Simulation summary

## GaN, Fe–N defect pair (Fe(Ga)–N(i)), charge 0, spin 2, about Cs symmetry, nucleus: Ga with 4 N at 1.92 to 1.93 Å, 3.34 Å from the atom with the most spin, mean of 2 alike
DFT-HSE06 results
⁶⁹Ga quadrupolar coupling constant CQ: 17.7 MHz
quadrupole asymmetry parameter: 0.46
Voronoi spin population of the atom: 0.005 electrons
atomic s spin population ρs (PAW sphere): 0.002 electrons
p-projected spin magnetization within the atom's PAW sphere: 0.004 electrons

## monoclinic Ga2O3, Hg substitutional on Ga (HgGa), charge 0, spin 1/2, on the Ga site with 6 O at a mean 2.00 Å, about C1 symmetry, nucleus: Ga with 4 O at 1.83 to 1.85 Å, 3.32 Å from the atom with the most spin
DD-PBE0 on HSE06 geometries results
⁶⁹Ga quadrupolar coupling constant CQ: 14.0 MHz
Voronoi spin population of the atom: 0.000 electrons